First-principles data

When wurtzite InN (T = 600 K) is calculated with r2SCAN meta-GGA, the phonon thermal conductivity (κph) is 47 W/m-K, the isotopically pure κph is 47 W/m-K, the κL at 100 nm grain size is 23 W/m-K, the thermal diffusivity due to phonons is 19 mm²/s, the ρc_v is 2.48 MJ/(m³ K) and the heat-capacity-weighted anharmonic phonon linewidth as a percentage of frequency is 0.60.
When KNiAl2(PO4)3·2H2O (C2/c, #15) (T = 300 K) is calculated with r2SCAN+U, the phonon thermal conductivity (κph) is 1.9 W/m-K, the isotopically pure κph is 1.9 W/m-K, the thermal diffusivity due to phonons is 0.83 mm²/s and the heat-capacity-weighted anharmonic phonon linewidth as a percentage of frequency is 2.7.
When Tl3BO3 (P6_3/m, #176) (T = 300 K) is calculated with r2SCAN meta-GGA, the lattice thermal conductivity κl in the c direction is 1.3 W/m-K.
When ZnGe(PO4)2 (C2/m, #12) (T = 300 K) is calculated with r2SCAN meta-GGA, the lattice thermal conductivity along the a axis is 3.6 W/m-K and the lattice thermal conductivity κl in the c direction is 2.2 W/m-K.
We ran r2SCAN+U on melilite-type K2CoV2O7 (T = 300 K) and found that its phonon thermal conductivity (κph) is 1.2 W/m-K, its isotopically pure κph is 1.2 W/m-K, its thermal diffusivity due to phonons is 0.63 mm²/s and its heat-capacity-weighted anharmonic phonon linewidth as a percentage of frequency is 4.6.
We ran r2SCAN+U+rVV10 on K2Ni(CO3)2·4H2O (P2_1/c, #14) (T = 300 K) and found that its phonon thermal conductivity (κph) is 1.5 W/m-K, its isotopically pure κph is 1.5 W/m-K, its κL at 100 nm grain size is 1.4 W/m-K, its thermal diffusivity due to phonons is 0.69 mm²/s and its heat-capacity-weighted anharmonic phonon linewidth as a percentage of frequency is 3.8.
When K2SrV4O12 (P4/nbm, #125) (T = 300 K) is calculated with r2SCAN meta-GGA, the lattice thermal conductivity along the a axis is 1.2 W/m-K, the lattice thermal conductivity along the b axis is 1.2 W/m-K and the lattice thermal conductivity κl in the c direction is 1.7 W/m-K.
We ran r2SCAN meta-GGA on CsCrP2S7 (C2, #5) (T = 300 K) and found that its lattice thermal conductivity along the a axis is 1.4 W/m-K, its lattice thermal conductivity along the b axis is 0.80 W/m-K and its lattice thermal conductivity κl in the c direction is 0.22 W/m-K.
We ran r2SCAN+U on quadruple perovskite CaCu3Mn4O12 (T = 600 K) and found that its phonon thermal conductivity (κph) is 7.7 W/m-K, its κL at 100 nm grain size is 5.6 W/m-K and its thermal diffusivity due to phonons is 1.9 mm²/s.
We ran r2SCAN meta-GGA on MgCN2 (I-42d, #122) (T = 300 K) and found that its phonon thermal conductivity (κph) is 5.8 W/m-K, its κL at 100 nm grain size is 4.5 W/m-K, its thermal diffusivity due to phonons is 3.0 mm²/s and its heat-capacity-weighted anharmonic phonon linewidth as a percentage of frequency is 1.5.
When CdSO4 (Cmcm, #63) (T = 300 K) is calculated with r2SCAN meta-GGA, the phonon thermal conductivity (κph) is 2.6 W/m-K, the isotopically pure κph is 2.7 W/m-K, the κL at 100 nm grain size is 2.2 W/m-K, the thermal diffusivity due to phonons is 1.2 mm²/s and the heat-capacity-weighted anharmonic phonon linewidth as a percentage of frequency is 3.8.
We ran r2SCAN+U on KNiGa2(PO4)3·2H2O (C2/c, #15) (T = 300 K) and found that its lattice thermal conductivity along the a axis is 1.5 W/m-K and its lattice thermal conductivity along the b axis is 1.1 W/m-K.
When Rb2Ni(H2P2O7)2·2H2O (P-1, #2) (T = 300 K) is calculated with r2SCAN+U, the phonon thermal conductivity (κph) is 1.2 W/m-K, the isotopically pure κph is 1.2 W/m-K, the κL at 100 nm grain size is 1.1 W/m-K, the thermal diffusivity due to phonons is 0.63 mm²/s and the heat-capacity-weighted anharmonic phonon linewidth as a percentage of frequency is 4.0.
We ran r2SCAN meta-GGA on Mg3Si9B36C (R3m, #160) (T = 300 K) and found that its lattice thermal conductivity along the a axis is 2.5 W/m-K, its lattice thermal conductivity along the b axis is 2.5 W/m-K and its lattice thermal conductivity κl in the c direction is 1.9 W/m-K.
When lizardite (Mg3Si2O5(OH)4) (P31m, #157) (T = 300 K) is calculated with r2SCAN+rVV10, the lattice thermal conductivity along the a axis is 24 W/m-K and the lattice thermal conductivity along the b axis is 24 W/m-K. Experimentally, it has a thermal conductivity of 2.33 W/(m K) (lizardite, 298 K).
When SrB2O4 (Pbcn, #60) (T = 300 K) is calculated with r2SCAN meta-GGA, the phonon thermal conductivity (κph) is 5.8 W/m-K, the isotopically pure κph is 6.1 W/m-K, the κL at 100 nm grain size is 5.0 W/m-K, the thermal diffusivity due to phonons is 2.8 mm²/s and the heat-capacity-weighted anharmonic phonon linewidth as a percentage of frequency is 2.4.
We ran r2SCAN meta-GGA on β-MgMoO4 (T = 300 K) and found that its lattice thermal conductivity along the a axis is 2.4 W/m-K, its lattice thermal conductivity along the b axis is 2.0 W/m-K and its lattice thermal conductivity κl in the c direction is 2.3 W/m-K.
We ran r2SCAN meta-GGA on SrTc2O8 (R-3, #148) (T = 300 K) and found that its lattice thermal conductivity along the a axis is 1.5 W/m-K, its lattice thermal conductivity along the b axis is 1.5 W/m-K and its lattice thermal conductivity κl in the c direction is 1.4 W/m-K.
When AgSc(SeO4)2 (C2/m, #12) (T = 300 K) is calculated with r2SCAN meta-GGA, the phonon thermal conductivity (κph) is 1.3 W/m-K, the isotopically pure κph is 1.3 W/m-K, the κL at 100 nm grain size is 1.3 W/m-K, the thermal diffusivity due to phonons is 0.64 mm²/s and the heat-capacity-weighted anharmonic phonon linewidth as a percentage of frequency is 5.0.
When Ge3N4 (I-43d, #220) (T = 600 K) is calculated with r2SCAN meta-GGA, the phonon thermal conductivity (κph) is 38 W/m-K, the κL at 100 nm grain size is 20 W/m-K and the thermal diffusivity due to phonons is 12 mm²/s.
When LiHSeO3 (P2_12_12_1, #19) (T = 300 K) is calculated with r2SCAN meta-GGA, the phonon thermal conductivity (κph) is 1.8 W/m-K, the isotopically pure κph is 1.8 W/m-K, the κL at 100 nm grain size is 1.5 W/m-K, the thermal diffusivity due to phonons is 0.81 mm²/s and the heat-capacity-weighted anharmonic phonon linewidth as a percentage of frequency is 2.9.
When ZnSO4·H2O (C2/c, #15) (T = 300 K) is calculated with r2SCAN meta-GGA, the phonon thermal conductivity (κph) is 3.0 W/m-K, the isotopically pure κph is 3.0 W/m-K, the κL at 100 nm grain size is 2.5 W/m-K, the thermal diffusivity due to phonons is 1.2 mm²/s and the heat-capacity-weighted anharmonic phonon linewidth as a percentage of frequency is 3.2.
We ran r2SCAN meta-GGA on Ce2(CN2)NCl (Cmmm, #65) (T = 600 K) and found that its lattice thermal conductivity along the a axis is 1.4 W/m-K, its lattice thermal conductivity along the b axis is 1.6 W/m-K and its lattice thermal conductivity κl in the c direction is 2.6 W/m-K.
We ran r2SCAN meta-GGA on BaMgP2O7 (P2_1/c, #14) (T = 300 K) and found that its phonon thermal conductivity (κph) is 1.5 W/m-K, its isotopically pure κph is 1.5 W/m-K, its thermal diffusivity due to phonons is 0.74 mm²/s and its heat-capacity-weighted anharmonic phonon linewidth as a percentage of frequency is 3.0.
We ran r2SCAN meta-GGA on NiC2N4H2 (Pnnm, #58) (T = 300 K) and found that its lattice thermal conductivity along the a axis is 5.8 W/m-K, its lattice thermal conductivity along the b axis is 8.0 W/m-K and its lattice thermal conductivity κl in the c direction is 13 W/m-K.
We ran r2SCAN+U on CrVMoO7 (P-1, #2) (T = 600 K) and found that its phonon thermal conductivity (κph) is 1.9 W/m-K, its isotopically pure κph is 1.9 W/m-K, its κL at 100 nm grain size is 1.8 W/m-K, its thermal diffusivity due to phonons is 0.73 mm²/s and its heat-capacity-weighted anharmonic phonon linewidth as a percentage of frequency is 4.1.
We ran r2SCAN+rVV10 on C16H6O10Ti2 (I4122) (at 300 K) and found that its lattice thermal conductivity κl in the c direction is 2.1 W/m-K.
We ran r2SCAN meta-GGA on LaCrO4(OH) (P2_1/c, #14) (T = 300 K) and found that its lattice thermal conductivity along the a axis is 1.8 W/m-K and its lattice thermal conductivity along the b axis is 1.2 W/m-K.
When CaH2P2O7 (C2/c, #15) (T = 600 K) is calculated with r2SCAN meta-GGA, the lattice thermal conductivity along the a axis is 2.4 W/m-K, the lattice thermal conductivity along the b axis is 2.4 W/m-K and the lattice thermal conductivity κl in the c direction is 1.9 W/m-K.
When BaAu2(SO4)4 (C2/m, #12) (T = 600 K) is calculated with r2SCAN meta-GGA, the phonon thermal conductivity (κph) is 1.1 W/m-K, the isotopically pure κph is 1.1 W/m-K, the κL at 100 nm grain size is 1.0 W/m-K, the thermal diffusivity due to phonons is 0.51 mm²/s and the heat-capacity-weighted anharmonic phonon linewidth as a percentage of frequency is 3.7.
When CaYMo2O8 (I-4, #82) (T = 600 K) is calculated with r2SCAN+U, the phonon thermal conductivity (κph) is 1.9 W/m-K, the isotopically pure κph is 1.9 W/m-K, the κL at 100 nm grain size is 1.7 W/m-K, the thermal diffusivity due to phonons is 0.63 mm²/s, the ρc_v is 3.01 MJ/(m³ K) and the heat-capacity-weighted anharmonic phonon linewidth as a percentage of frequency is 6.4.
We ran r2SCAN meta-GGA on Egyptian blue (CaCuSi4O10) (T = 300 K) and found that its lattice thermal conductivity along the a axis is 2.9 W/m-K and its lattice thermal conductivity along the b axis is 2.9 W/m-K.